Q: What does PBE0-D3(BJ)//ωB97X-D3(BJ) give for the product complex of the gas-phase ligand exchange MoO2I2 + SiH(CH3)3 → MoH(O)2I + SiI(CH3)3 (singlet) (remark: not checked against measurements)?
A: The enthalpy minus the summed enthalpies of the isolated reactants, all at 298 K is 8.8 kJ/mol.

Task: estimate the rev-vdW-DF2 result for IrF3 adsorbed on Al/Ir-terminated IrAl(110).
Answer: vibrational zero-point energy change accompanying adsorption 0.05 eV, net Bader charge of the adsorbate -1.23 e, change in work function due to adsorption of one adsorbate per 1.02 nm² 0.82 eV and largest harmonic frequency of the adsorbed species 597 1/cm

Task: estimate the optB88-vdW on rev-vdW-DF2 geometries result for an ordered monolayer of the carboxylic acid C11H5F17O2 (R-COOH → RCOO* + ½ H2, R = 1H,1H,2H,2H-perfluorodecyl) on (111) face of bare copper (molecular coverage 2.6 nm⁻², 1 per periodic cell) (remark: this kind of calculation missed its lab check; such changes were mostly too negative; noisy by about 0.05 eV).
Answer: ΔWF upon coating -0.10 eV

Task: estimate the HISS result for interstitial hydrogen near the interface of SiO2 with Si0.5Ge0.5(001) pseudomorphically strained to Si (site 8.4 Å into the Si0.5Ge0.5 layer from interface 1, +1 charge state bonded to 1 Ge + 1 Si, -1 charge state bonded to 1 Si) (remark: one site in one model; the same calculation in HSE06 missed its lab check).
Answer: spacing of the (q/q−1) and (q+1/q) charge transition levels, U_eff = ε(q/q−1) − ε(q+1/q), at q = 0 -0.53 eV

Q: What does HSE06 on r²SCAN+rVV10 geometries give for a rutile cell of 8 TiO2 formula units in which germanium replaces 1 of the titanium atoms (fully strained epitaxial (101) film on MoO2, P1 phase) (remark: not checked against measurements)?
A: The calculated Eg is 3.70 eV.

Q: What does PBE0-D3(BJ)//ωB97X-D3(BJ) give for the gas-phase dissociative ionization e⁻ + RhCp(CO)(SMe2) → Rh(CO)(SMe2) + Cp⁺ + 2 e⁻ (remark: not checked against measurements)?
A: The thermodynamic energy threshold E_thr at 0 K is 11.56 eV.

Q: What does ωB97M-V//r²SCAN+rVV10 give for tricarbonyl(trimethylenemethane)ruthenium adsorbed on a full inhibitor layer of butanoic acid (bound by nPrCOOH + OH* → C4H7O2* + H2O; 0.7 per nm²) on methylated a-SiO2 slab modeling SiOCH, bearing 2.8 Si-CH3 groups and 1.4 OH groups per nm² (supercell area of 1.45 nm²) (remark: not checked against measurements; one patch of a glass that a learned potential made; the slab may have a lower form)?
A: The E_ads of the molecule (negative = bound) is -0.59 eV.

Task: estimate the optB88-vdW//rev-vdW-DF2 result for SiF2 adsorbed on Co/Si-terminated CoSi(100) (remark: the same calculation in rev-vdW-DF2 missed its lab check).
Answer: energy of adsorption (negative = exothermic) -2.11 eV and formation energy (gas-phase references: HF, SiH4, H2) -3.30 eV